We ran DFT-r2SCAN on C49 TiSi2 [Cmcm] (+3% uniaxial strain along [001]) and found that its longest distance from Si to its first shell of neighbours is 3.184 Å and its mean transverse strain is -0.710 %.
When SnCSi3 [Cm] is calculated with DFT-HSE06 (remark: doubtful: the cell and its end members may not have kept one structure), the energy of mixing from Sn2Si3 and C2Si3 in the Cm structure is -10.80 meV/atom.
When BeCu₂SnTe₄ [No. 82] (-2.4% strain applied along the [100] axis) is calculated with MACE-MPA-0 (machine-learned potential), the energy relative to the unstrained cell is 1.888 meV/atom and the uniaxial stress, positive in tension is -0.908 GPa.
We ran rVV10 on VSnS₃Se [No. 6] and found that its lowest optical phonon at the zone centre (negative if imaginary) is -104.1 cm⁻¹.
When Mg2Pb4TeSSe4 [C2/m] is calculated with DFT (LDA), the hole mass (harmonic mean over directions) is 0.175 m_e.
When Cs₂CaCd₂Se₄ [No. 12] (-3% biaxial (010) strain at constant perpendicular cell length) is calculated with DFT-r2SCAN, the calculated band gap is 2.04 eV.
When Y₂LaInO [No. 123] is calculated with DFT-r2SCAN, the resistivity times mean free path, ρλ (along c) is 15.73 10⁻¹⁶ Ω m².
We ran DFT-HSE06 on In₃Al₄P₇ [No. 160] (+2.4% strain applied along the [1-100] axis) and found that its calculated smallest direct gap is 2.442 eV.
When In₅GaAsPSb₄ [No. 8] is calculated with PET-MAD-S 1.6 (machine-learned potential), the lowest optical phonon at the zone centre (negative if imaginary) is 37.04 cm⁻¹.
When TaPd₂Al [No. 123] (+2% biaxial (001) strain at constant perpendicular cell length) is calculated with MS0, the density of states within about 0.2 eV of the Fermi level is 0.618 states/eV per atom, the mean Fermi velocity is 5.347 10⁵ m/s, the energy relative to the unstrained cell is 14.89 meV/atom and the mean in-plane stress, positive in tension is 7.818 GPa.
We ran DFT-r2SCAN on Zn₂GaPN₄ [No. 82] (under biaxial strain of +3% in the (001) plane) (remark: without LO-TO splitting) and found that its top optical phonon is 863 cm⁻¹.
We ran DFT-r2SCAN on CsAcTeSe [No. 160] (-1% strain applied along the [11-20] axis) and found that its lattice constant a is 4.736 Å, its lattice constant c is 26.49 Å, its density is 5.521 g/cm³, its mean distance to the nearest neighbour is 3.344 Å, its shortest distance from Te to its first shell of neighbours is 3.341 Å and its longest distance from Te to its first shell of neighbours is 3.348 Å.